First-principles data

Formula, Space group, Case, Theory, Result
(210)-oriented Y2CdGe2 surface, "P4/mbm, #127", -, r²SCAN, work function φ 4.07 eV
LaGa28Al3O48, "P1, #1", -, r²SCANh, magnetic moment per atom 0.00 μB/atom
ZrGeSi, "Cmcm, #63", spin-restricted, r²SCAN, cell volume per atom 17.5 Å3/atom
Ca3Ag3Ga8, Immm, -, r²SCAN, ρ_calc 6.14 g/cc; signed distance to the hull of all other phases (positive above) -13 meV atom⁻¹; cohesion energy 3.11 eV per atom; total DOS at the Fermi energy 0.26 per eV per atom
Ga4SnSb2Se, I-42m, -, r²SCAN, formation enthalpy -0.25 eV per atom
(210)-oriented ScPd4Au4 surface, "I4/mmm, #139", -, r²SCAN, surface energy 1.41 J/m²
Hf2AlSi2, "P4/mbm, #127", -, r²SCAN+rVV10, cell volume per atom 16.5 Å3/atom
HfTaGe, "I4/mmm, #139", -, r²SCAN+rVV10, ⟨γ⟩_Wulff 2.39 J/m²; ECS flatness 1.09; degree of elongation of the equilibrium particle shape 1; sphericity Ψ of the equilibrium particle shape 0.93; E_form (5 nm NP) -0.305 eV per atom